First-principles data

According to PBEsol+DMFT, a (101) film of CrAl4 (about 12 Å thick ({215} on the underlying tetragonal axes)) has a largest persistent d-electron local moment in the paramagnet of 2.450 μB and a largest unscreened (instantaneous) d-shell local moment of 3.014 μB.

At the MS0 level, a 2D sheet of monoclinic ZrSnSSe₃ (#6) (2-layer stack) shows a theoretical smallest valence-to-conduction band gap at the same k-point of 1.248 eV.

At the hybrid DFT (HSE06) level, Si substituting for Ga (12-fold site) in Y4PtGa12 (Im-3m) (1 in 24) shows a DOS within ~0.4 eV of EF of 0.237 states/eV per atom.

At the DFT (r2SCAN) level, a tetragonal Mg₄RhNi(110) slab (#123) (thickness t = 4.4 Å) shows a DOS within ~0.2 eV of EF of 0.611 states/eV per atom.

At the r2SCAN+D3(BJ)-ATM level, a neutral vacant S site (site 1 of 2) in rhombohedral TiP₂S₆ (#146) (36-atom supercell, referenced to the pure elements) shows a defect formation energy of 1.6 eV.

At the PBEsol+DMFT level, Sc2Rh4TlAl (P4/mmm) shows a theoretical energy gap of 0.0 eV.

At the hybrid DFT (HSE06) level, orthorhombic CGe₃ (#59) shows a theoretical energy gap of 0.0 eV.

According to DFT (r2SCAN), monoclinic Cd₂HgSe₃ (#8) has an a-axis lattice constant of 7.530 Å, a unit-cell parameter b of 13.04 Å and a length of lattice vector c of 4.355 Å.

At the r2SCAN+D3(BJ) level, F substituting for O (site 1 of 3) in double perovskite Ca₂AlTaO₆ (substitution level 1/24) shows a theoretical max. energy gap near EF of 4.186 eV and a theoretical gap between the highest occupied and lowest unoccupied levels of 0.468 eV.

According to DFT-PBEsol, the (110) surface of Mn3Fe4 (C2/m) (7.6 Å film) has a workfunction of 4.7 eV.

According to MS1, a 2D sheet of rhombohedral PtSSe (#166) (4-layer stack) has a VBM depth below vacuum of 5.7 eV.

At the DFT (r2SCAN) level, a trigonal Ir₂BiO₆(11-20) slab (#162) (thickness t = 5.3 Å) (remark: not the ground state) shows a specific surface energy of 1.3 J m-2.

According to MACE-MPA-0 (machine-learned potential), Mn substituting for Sc (site 2 of 5) in tetragonal Sc₁₂FeAl₃ (#123) (substitution level 1/24) has a substitutional energy of 0.4 eV.

At the HSEsol level, a hexagonal LaNi₂Ga(10-10) slab (#194) (thickness t = 3.6 Å) shows a theoretical energy gap of 0.0 eV.

According to DFT (LDA), the (110) surface of RhNi4 (I4/m) (11.9 Å film) has a workfunction of 4.3 eV.

At the r2SCAN+SOC level, a tetragonal WPtAu(100) slab (#129) (thickness t = 4.2 Å) (remark: doubtful) shows a DOS within ~0.2 eV of EF of 0.721 states/eV per atom.

According to rev-vdW-DF2, InGa2Te2Se (Cm) has a CBM effective mass of 0.16 m0.

According to BLYP, a neutral Se-on-C antisite in Zr4SnC2Se (P-6m2) (32-atom cell) (remark: doubtful) has a DOS within ~0.4 eV of EF of 0.342 states/eV per atom.

At the DFT (r2SCAN) level, Y4BiAsTe2 (P2/m) shows an a-axis lattice constant of 7.524 Å, a unit-cell parameter b of 4.306 Å and a length of lattice vector c of 7.531 Å.

At the DFT (r2SCAN) level, tetragonal La₃Cu₄P₄O₂ (#139) shows an enthalpy of formation of -1.6 eV/atom.

At the EAM (force field) level, orthorhombic Co₂Pt₂Cu₅ (#44) shows a Hill-averaged shear modulus GH of 54.56 GPa, a polycrystalline Young's modulus (Hill) of 147.5 GPa, a highest Γ-point phonon frequency of the simulation cell of 257.4 1/cm, a mixing energy relative to Co₄Cu₅ and Pt₄Cu₅ in the I4/mmm structure of -22.00 meV/atom, a Poisson's ratio νH in the Hill approximation of 0.352 and an isotropic aggregate VP of 4.294 km/s.

At the PET-MAD-S 1.6 (machine-learned potential) level, cubic SrPtGe (#198) shows an enthalpy of formation of -1.0 eV/atom.

At the DFT (r2SCAN) level, Sn5GeSi6N16 (P1) shows a total (electronic + ionic) dielectric constant of 11.

At the LDA+U level, Fe substituting for Si in monoclinic SiWO₅ (#15) (substitution level 1/4) (remark: doubtful) shows a theoretical max. energy gap near EF of 1.179 eV.